DFT results

Crystal, Space group, Functional, Result, lab value
cubic NaI(100) surface, "Fm-3m, no. 225", r²SCAN+rVV10, ionization potential (IP) 6.20 eV, NaI (Fm-3m): ionisation energy = 7.26 eV (photoelectric threshold)
tetragonal CaPd2Ga2, "I4/mmm, no. 139", GGA-PBEsol, formation enthalpy -0.66 eV/atom, -
cubic La5Ru3Al2, "I213, no. 199", "PBEsol, Reuss's bound at 300 K", Reuss-averaged bulk modulus at 300 K (PBEsol) 74 GPa, -
tetragonal LiBH4, "I-4, no. 82", r²SCAN, D_calc 0.72 g cm⁻³; decomposition energy ΔE_d (compound minus competing phases) 24 meV per atom; E_coh 3.20 eV/atom, "LiBH4 (phase not stated): density = 0.66 g/cm³ (298 K, orthorhombic)"
BaSrO2, I41/amd, HSE06, magnetic moment 0.00 μB per atom, -
monoclinic RbMo2SbO8, "C2/c, no. 15", r²SCAN, optical dielectric constant calculated with r2SCAN 5.84, -
cubic Pd2CuZn, "Fm-3m, no. 225", r²SCAN, volume 13.5 Å^3/atom, -
cubic AgSbSe2, "Fd-3m, no. 227", HSE06, theoretical bandgap 0.56 eV, AgSbSe2 (Fm-3m): band gap = 0.58 eV (298 K)
tetragonal LaC2, -, r²SCAN, r2SCAN resistivity of a square wire of width 8 nm at 300 K 21.5 μΩ·cm, -
trigonal TiTa3S8, "P-3m1, no. 164", "r²SCAN, for the best-conducting or the mean polarisation", E_pl of the lowest plasmon mode (best-conducting or average polarization) 21.32 eV, -
rhombohedral KSmO2, "R-3m, no. 166", r²SCAN, D_calc 5.38 g cm⁻³; decomposition energy ΔE_d (compound minus competing phases) -130 meV per atom, "density = 5.43 g/cm³ (α-NaFeO2 type, powder, directly measured, not X-ray density)"
tetragonal FePdH2, "P-4m2, no. 115", r²SCAN, √⟨v_F²⟩ 3.65 10⁵ m/s; squared plasma energy (ħω_p)² of the majority spin channel less that of the minority channel 0.0 eV², -
LiCu2Si, Fm-3m, r²SCAN, √⟨v_F²⟩ 11.10 10⁵ m/s, -
orthorhombic MnCo2B4, "Immm, no. 71", r²SCAN, transport spin polarisation P_t 0.0 %; minimum plasma frequency over all directions 2.39 eV; ω_p (maximum over directions) 3.29 eV; ρλ figure of merit 18.7 10⁻¹⁶ Ω m²; ρ_0λ along the optimal transport axis 14.5 10⁻¹⁶ Ω m²; highest ρλ among the transport axes 26.6 10⁻¹⁶ Ω m², -
In2NbS2, R3m, optB88-vdW, formation enthalpy -0.80 eV/atom, -
monoclinic KI5O13, "C2, no. 5", G0W0 from r²SCAN (with r²SCAN's spin-orbit coupling added), theoretical G0W0+SOC direct band gap 4.71 eV; theoretical energy difference between the lowest direct and fundamental quasiparticle gaps (G₀W₀ including spin–orbit coupling) 0.15 eV, -
cubic Li3Pb, "Fm-3m, no. 225", isotropic Eliashberg theory in PBEsol, T_c (isotropic Migdal–Eliashberg) 0.5 K, -
hexagonal BaCuGe, "P63/mmc, no. 194", r²SCAN, formation enthalpy -0.42 eV/atom, -
tetragonal Ti3O4, "I4/mmm, no. 139", r²SCAN, √⟨v_F²⟩ 6.77 10⁵ m/s, -
cubic K2UTiO6, "Fm-3m, no. 225", r²SCAN, high-frequency relative permittivity 5.61; lowest optical phonon frequency at Γ 127 cm⁻¹; maximum phonon frequency ω_max at Γ (with NAC) 822 cm⁻¹; average polar-mode frequency ⟨ω⟩ 152 cm⁻¹, -
CuHgAlCl6, C2, r²SCAN+D4, volume 25.7 Å^3/atom, -
orthorhombic YP2O6F, "Cmcm, no. 63", r²SCAN, formation enthalpy -2.91 eV/atom, -
SrGaAl, Pnma, r²SCAN, volume 24.0 Å^3/atom, -
orthorhombic Ta3O7F, "Amm2, no. 38", "r²SCAN, of the electrons alone, at long wavelengths", birefringence Δn 0.459; optical refractive index 2.113, -